Computed values

rev-vdW-DF2 predicts that the vanadium substitutional V_Pt in free-standing ML 1T-PtSe2 (remark: not checked against measurements) has a formation energy when neutral (from bcc V and fcc Pt) of -0.32 eV.